First-principles data

compound & symmetry & case & method & remark & result \\
\hline
TiZrPb$_2$O$_6$ & No. 99 & - & SevenNet-l3i5 (machine-learned potential) & - & volume 14 Å³/atom \\
InN & F-43m & +3% uniaxial strain along [110], other dimensions held & PBEsol & - & energy relative to the unstrained cell 9.083 meV/atom; uniaxial stress, positive in tension 6.371 GPa \\
AuCsSe & No. 63 & +1.5% isotropic strain within the (001) plane & PBEsol & without LO-TO splitting & highest zone-center phonon frequency 234 cm-1 \\
CuTi & No. 187 & -1.6% isotropic strain within the (0001) plane & PBEsol & - & lowest optical phonon at the zone centre (negative if imaginary) 120.9 cm⁻¹ \\
W6Cr7 & R-3m & -1.5% biaxial strain in the (0001) plane & PET-OMat-S (machine-learned potential) & - & volume 14 Å³/atom \\
Pt$_6$Mo$_2$W & No. 12 & -2.4% [001] uniaxial strain & PET-OMat-S (machine-learned potential) & - & volume 15 Å³/atom \\
Fe2 Ir1 O6 Sb1 & Cmc21, #36 & - & PBE+U & - & lattice constant a 8.825 Å; lattice constant b 13.59 Å; lattice constant c 5.504 Å \\
Hf2CN & R-3m & +2% biaxial strain in the (11-20) plane & LDA & - & density of states within about 0.2 eV of the Fermi level 0.240 states/eV per atom; mean Fermi velocity 8.585 10⁵ m/s \\
GeSb$_2$SeTe$_3$ & - & two-dimensional (2D) nanosheet, uniaxial strain ε$_{xx}$ = -1%, x ∥ shortest lattice vector & GLLB-SC & - & theoretical smallest direct gap 0.749 eV \\
Gd1 Ge2 Ni9 & I41/amd, #141 & - & PBE+U & - & largest spin moment on one atom 6.890 μB \\
MnAgO$_2$ & No. 63 & - & PBEsol & doubtful & density of states within about 0.2 eV of the Fermi level 0.217 states/eV per atom; spin polarisation near the Fermi level 40.84 % \\
FeAuOS & No. 67 & - & HSE06 & - & largest spin moment on one atom 3.789 μB \\